Calculated properties

r²SCAN run on amorphous In-Ga-Zn-O (In:Ga:Zn = 1:2:1), Ga atom (bonded to 4 O; 3.63 Å from the defect) at an O vacancy (charge 0; the missing O was bonded to 1 In, 2 Ga and 1 Zn; nearest metals In at 1.4 Å, Ga at 1.8 Å, Zn at 2.5 Å, Ga at 2.5 Å and Ga at 3.5 Å) (remark: not checked against measurements; a learned potential made the glass; with the core hole its sign may differ) finished: initial-state gallium 1s core-electron binding energy minus its mean value in the film without defects = 0.01 eV, change in the atom's initial-state Ga 1s binding energy on introducing the defect = 0.19 eV
r²SCAN run on amorphous InGaZnO4 of low density (5.24 g/cm³), Ga atom (bonded to 4 O; 3.41 Å from the defect) at an O vacancy holding one H (charge -1; as H on metal; the missing O was bonded to 1 In and 2 Zn; nearest metals Zn at 1.9 Å, In at 2.4 Å, Zn at 2.8 Å, Ga at 3.2 Å and Ga at 3.4 Å) (remark: not checked against measurements; a learned potential made the glass; metals trap two of the electrons, and in HSE06 such forms are almost never as stable as charge +1; without the cell's charged background, about 0.2 eV higher per unit of positive charge; with the core hole its sign may differ) finished: initial-state gallium 1s core-electron binding energy minus its mean value in the film without defects = 0.03 eV, change in the atom's initial-state Ga 1s binding energy on introducing the defect = 0.38 eV
r²SCAN run on Ga₂O₃ in the amorphous phase, Ga atom (with a share of the trapped electrons; neighbours O at 1.87, 1.90 and 1.93 Å; nearest metal Ga at 2.46 Å; 1.66 Å from the defect) at an O vacancy (charge 0; the missing O was bonded to 3 Ga; nearest metals Ga at 1.7 Å, Ga at 1.9 Å, Ga at 3.1 Å, Ga at 3.2 Å and Ga at 3.7 Å) (remark: not checked against measurements; a learned potential made the glass; includes a lasting rearrangement of the glass; with the core hole its sign may differ) finished: initial-state gallium 1s core-electron binding energy minus its mean value in the film without defects = -0.05 eV, change in the atom's initial-state Ga 1s binding energy on introducing the defect = -0.03 eV
r²SCAN run on amorphous In-Ga-Zn-O (In:Ga:Zn = 1:3:2), Ga atom (with a share of the trapped electrons; neighbours O at 1.98, 1.99 and 2.02 Å; nearest metal Zn at 2.50 Å; 1.62 Å from the defect) at an O vacancy holding one H (charge -1; as H on metal; the missing O was bonded to 1 In, 1 Ga and 2 Zn; nearest metals Zn at 1.4 Å, Ga at 1.6 Å, Zn at 2.3 Å, In at 2.4 Å and Ga at 3.4 Å) (remark: not checked against measurements; a learned potential made the glass; it may ionize in a larger cell; metals trap two of the electrons, and in HSE06 such forms are almost never as stable as charge +1; without the cell's charged background, about 0.2 eV higher per unit of positive charge; with the core hole its sign may differ) finished: initial-state gallium 1s core-electron binding energy minus its mean value in the film without defects = -0.07 eV, change in the atom's initial-state Ga 1s binding energy on introducing the defect = -0.65 eV
r²SCAN run on amorphous In-Ga-Zn-O (In:Ga:Zn = 2:1:1), Ga atom (bonded to 5 O; 3.30 Å from the defect) at an O vacancy (charge 0; the missing O was bonded to 3 In; nearest metals In at 1.7 Å, In at 1.9 Å, In at 2.3 Å, In at 3.1 Å and Ga at 3.3 Å) (remark: not checked against measurements; a learned potential made the glass; with the core hole its sign may differ) finished: initial-state gallium 1s core-electron binding energy minus its mean value in the film without defects = 0.15 eV, change in the atom's initial-state Ga 1s binding energy on introducing the defect = -0.05 eV
r²SCAN run on amorphous In-Ga-Zn-O (In:Ga:Zn = 1:1:2), Ga atom (bonded to 4 O; 3.99 Å from the defect) at interstitial H (charge -1; as H on metal; nearest metals Zn at 1.6 Å, Zn at 1.9 Å, Zn at 2.6 Å, Ga at 2.8 Å and Zn at 3.2 Å) (remark: not checked against measurements; a learned potential made the glass; usually not the lowest form at this charge; without the cell's charged background, about 0.2 eV higher per unit of positive charge; with the core hole its sign may differ) finished: initial-state gallium 1s core-electron binding energy minus its mean value in the film without defects = -0.31 eV, change in the atom's initial-state Ga 1s binding energy on introducing the defect = 0.04 eV